DFT results

K2AgBiCl6 (Fm-3m, #225) | r2SCAN+rVV10 | ΔHf -1.52 eV atom⁻¹